Computed values

Task: estimate the r²SCAN result for ScFe3Ge2 (scandium iron germanide) (P6_3/mmc).
Answer: ε2 at 3 eV excluding the intraband (Drude) term 11 and ε2 at 5 eV excluding the intraband (Drude) term 8.0

Task: estimate the r²SCAN result for intermetallic LaIrPtAl2 (P4/nmm).
Answer: ε2 at 0.5 eV excluding the intraband (Drude) term 56, ε2 at 0.75 eV excluding the intraband (Drude) term 41, ε2 at 1 eV excluding the intraband (Drude) term 33, ε2 at 1.25 eV excluding the intraband (Drude) term 22, ε2 at 1.5 eV excluding the intraband (Drude) term 23 and ε2 at 2 eV excluding the intraband (Drude) term 19

Q: What does r²SCAN give for LaBN (Cmcm)?
A: The ε2 at 3 eV excluding the intraband (Drude) term is 5.9 and the ε2 at 5 eV excluding the intraband (Drude) term is 4.8.

Q: What does r²SCAN give for intermetallic Ca3CuAl3Sn2 (P-62m)?
A: The ε2 at 0.5 eV excluding the intraband (Drude) term is 9.5, the ε2 at 0.75 eV excluding the intraband (Drude) term is 22, the ε2 at 1 eV excluding the intraband (Drude) term is 60, the ε2 at 1.25 eV excluding the intraband (Drude) term is 39, the ε2 at 1.5 eV excluding the intraband (Drude) term is 25 and the ε2 at 2 eV excluding the intraband (Drude) term is 24.

Task: estimate the r2SCAN+rVV10 result for La6AsP3S2 (C2/m).
Answer: ε2 at 0.5 eV excluding the intraband (Drude) term 1.6, ε2 at 0.75 eV excluding the intraband (Drude) term 0.68, ε2 at 1 eV excluding the intraband (Drude) term 0.40, ε2 at 1.25 eV excluding the intraband (Drude) term 0.39, ε2 at 1.5 eV excluding the intraband (Drude) term 0.64 and ε2 at 2 eV excluding the intraband (Drude) term 3.5

Q: What does r²SCAN give for Ba4In2P (I4/mmm)?
A: The ε2 at 3 eV excluding the intraband (Drude) term is 8.7 and the ε2 at 5 eV excluding the intraband (Drude) term is 5.6.

Q: What does r²SCAN give for intermetallic Y4RuAl (C2/c)?
A: The ε2 at 0.5 eV excluding the intraband (Drude) term is 72, the ε2 at 0.75 eV excluding the intraband (Drude) term is 41, the ε2 at 1 eV excluding the intraband (Drude) term is 31, the ε2 at 1.25 eV excluding the intraband (Drude) term is 23, the ε2 at 1.5 eV excluding the intraband (Drude) term is 20 and the ε2 at 2 eV excluding the intraband (Drude) term is 14.

Q: What does r²SCAN give for intermetallic HfPt9Al2 (P4/mmm)?
A: The ε2 at 3 eV excluding the intraband (Drude) term is 20 and the ε2 at 5 eV excluding the intraband (Drude) term is 9.2.

Task: estimate the r²SCAN result for intermetallic Y3ZnAl3Sn2 (P-62m).
Answer: ε2 at 0.5 eV excluding the intraband (Drude) term 22, ε2 at 0.75 eV excluding the intraband (Drude) term 17, ε2 at 1 eV excluding the intraband (Drude) term 23, ε2 at 1.25 eV excluding the intraband (Drude) term 27, ε2 at 1.5 eV excluding the intraband (Drude) term 32 and ε2 at 2 eV excluding the intraband (Drude) term 30

Q: What does r²SCAN give for WMn2B4 (tungsten manganese boride) (Immm)?
A: The ε2 at 3 eV excluding the intraband (Drude) term is 15 and the ε2 at 5 eV excluding the intraband (Drude) term is 9.9.

Q: What does r²SCAN give for HfZr2 (Cmcm)?
A: The ε2 at 0.5 eV excluding the intraband (Drude) term is 32, the ε2 at 0.75 eV excluding the intraband (Drude) term is 50, the ε2 at 1 eV excluding the intraband (Drude) term is 43, the ε2 at 1.25 eV excluding the intraband (Drude) term is 34, the ε2 at 1.5 eV excluding the intraband (Drude) term is 36 and the ε2 at 2 eV excluding the intraband (Drude) term is 28.

Q: What does r²SCAN give for PdPt2Ge4 (palladium platinum germanide) (C2/m)?
A: The ε2 at 3 eV excluding the intraband (Drude) term is 14 and the ε2 at 5 eV excluding the intraband (Drude) term is 10.

Q: What does r²SCAN give for TbNiC2 (terbium nickel carbide) (Amm2)?
A: The ε2 at 0.5 eV excluding the intraband (Drude) term is 3.8, the ε2 at 0.75 eV excluding the intraband (Drude) term is 4.5, the ε2 at 1 eV excluding the intraband (Drude) term is 5.3, the ε2 at 1.25 eV excluding the intraband (Drude) term is 6.7, the ε2 at 1.5 eV excluding the intraband (Drude) term is 11 and the ε2 at 2 eV excluding the intraband (Drude) term is 17.

Task: estimate the r²SCAN result for HfVB4 (P6/mmm).
Answer: ε2 at 0.5 eV excluding the intraband (Drude) term 15, ε2 at 0.75 eV excluding the intraband (Drude) term 19, ε2 at 1 eV excluding the intraband (Drude) term 28, ε2 at 1.25 eV excluding the intraband (Drude) term 34, ε2 at 1.5 eV excluding the intraband (Drude) term 32 and ε2 at 2 eV excluding the intraband (Drude) term 15

Q: What does r2SCAN+rVV10 give for CsRhIrSb2 (cesium rhodium iridium antimonide) (I-4m2)?
A: The ε2 at 0.5 eV excluding the intraband (Drude) term is 4.5, the ε2 at 0.75 eV excluding the intraband (Drude) term is 7.4, the ε2 at 1 eV excluding the intraband (Drude) term is 7.8, the ε2 at 1.25 eV excluding the intraband (Drude) term is 7.7, the ε2 at 1.5 eV excluding the intraband (Drude) term is 8.6 and the ε2 at 2 eV excluding the intraband (Drude) term is 15.

Q: What does r²SCAN give for Pa2GeAs3 (P-4m2)?
A: The ε2 at 0.5 eV excluding the intraband (Drude) term is 27, the ε2 at 0.75 eV excluding the intraband (Drude) term is 17, the ε2 at 1 eV excluding the intraband (Drude) term is 16, the ε2 at 1.25 eV excluding the intraband (Drude) term is 17, the ε2 at 1.5 eV excluding the intraband (Drude) term is 18 and the ε2 at 2 eV excluding the intraband (Drude) term is 25.

Q: What does r²SCAN give for MgPd4Ag (Cmmm)?
A: The ε2 at 0.5 eV excluding the intraband (Drude) term is 63, the ε2 at 0.75 eV excluding the intraband (Drude) term is 37, the ε2 at 1 eV excluding the intraband (Drude) term is 31, the ε2 at 1.25 eV excluding the intraband (Drude) term is 24, the ε2 at 1.5 eV excluding the intraband (Drude) term is 20 and the ε2 at 2 eV excluding the intraband (Drude) term is 16.

Q: What does r²SCAN give for TaMnNiPt (Pmmm)?
A: The ε2 at 0.5 eV excluding the intraband (Drude) term is 30, the ε2 at 0.75 eV excluding the intraband (Drude) term is 25, the ε2 at 1 eV excluding the intraband (Drude) term is 29, the ε2 at 1.25 eV excluding the intraband (Drude) term is 36, the ε2 at 1.5 eV excluding the intraband (Drude) term is 38 and the ε2 at 2 eV excluding the intraband (Drude) term is 29.

Q: What does r²SCAN give for Ca3Ni2Ge4 (C2/m)?
A: The ε2 at 3 eV excluding the intraband (Drude) term is 11 and the ε2 at 5 eV excluding the intraband (Drude) term is 7.0.

Q: What does r²SCAN give for Y3SeS2 (P-3m1)?
A: The ε2 at 0.5 eV excluding the intraband (Drude) term is 62, the ε2 at 0.75 eV excluding the intraband (Drude) term is 15, the ε2 at 1 eV excluding the intraband (Drude) term is 6.7, the ε2 at 1.25 eV excluding the intraband (Drude) term is 4.2, the ε2 at 1.5 eV excluding the intraband (Drude) term is 2.9 and the ε2 at 2 eV excluding the intraband (Drude) term is 1.9.

Q: What does r²SCAN give for intermetallic ScGa (P4/mmm)?
A: The ε2 at 3 eV excluding the intraband (Drude) term is 16 and the ε2 at 5 eV excluding the intraband (Drude) term is 12.

Q: What does r²SCAN give for Pd6Ba2BAs (R-3m)?
A: The ε2 at 3 eV excluding the intraband (Drude) term is 8.4 and the ε2 at 5 eV excluding the intraband (Drude) term is 5.9.

Q: What does r²SCAN give for intermetallic LiPd2Al4 (R-3m)?
A: The ε2 at 3 eV excluding the intraband (Drude) term is 12 and the ε2 at 5 eV excluding the intraband (Drude) term is 5.8.

Q: What does r²SCAN give for intermetallic CaLaCu2 (P2_1/m)?
A: The ε2 at 3 eV excluding the intraband (Drude) term is 7.2 and the ε2 at 5 eV excluding the intraband (Drude) term is 4.4.